Computed values

We ran r2SCAN ΔSCF on a complex of an interstitial H atom and a B-for-Ge substitution in zinc-blende SiGe (F4̄3m, cubic) (an ordered alloy, charge 0, atom: B with 1 H at 1.35 Å and 3 Si at 2.07 Å, part of the defect) (remark: such values missed their lab check, which had only other elements; one k-point can split like atoms by about 0.3 eV) and found that its initial-state part of the B 1s shift (relative to B on Ge's site at charge -1) is 0.85 eV.
When a B atom (in BCl2; bonded to 2 Cl, and to N of the surface) of reacted BCl3 (split into BCl2 (on N and Si) and Cl (on Si)) on beta-Si₃N₄ (0001) (clean surface) (adsorption density 0.67 nm⁻²) is calculated with r2SCAN ΔSCF on r2SCAN+rVV10 geometries (remark: not checked against measurements; the surface is metastable, as it has a lower form; other products may be lower), the initial-state part of the B 1s shift (relative to B bonded to 3 Cl in gaseous BCl3) is 0.36 eV.
When a B atom (in BCl2; bonded to 2 Cl, and to F of the surface) of reacted BCl3 (split into BCl2F (with F from the slab, with no bond to the surface) and Cl (on Si)) on Si(100)-(2×1), with one F on each dimer atom (coverage 0.85 per nm²) is calculated with r2SCAN ΔSCF on r2SCAN+rVV10 geometries (remark: not checked against measurements; other products may be lower), the initial-state part of the B 1s shift (relative to B bonded to 3 Cl in gaseous BCl3) is 0.48 eV.
When a B atom (in BCl2; bonded to 2 Cl, and to N of the surface) of reacted BCl3 (split into BCl2 (on Al and N) and Cl (on Al)) on AlN(101̄0) (clean surface) (adsorption density 1.08 nm⁻²) is calculated with r2SCAN ΔSCF on r2SCAN+rVV10 geometries (remark: not checked against measurements; other products may be lower), the initial-state part of the B 1s shift (relative to B bonded to 3 Cl in gaseous BCl3) is -0.23 eV.